zinc silicon nitride (R-3m), (11-20) slab, 8.5 Å thick layer | DFT (PBE) | electron affinity: 3.9 eV
lithium tetraselenophosphate (I-42m), (100) slab, 14.9 Å thick layer | TPSS | electron affinity: 3.9 eV
argutite (germanium dioxide), (100) slab, 11.2 Å thick layer | LAK | electron affinity: 6.3 eV
LaAgO2 (R-3m), (11-20) slab, 3.8 Å thick layer | PBE+D3(BJ) | electron affinity: 1.8 eV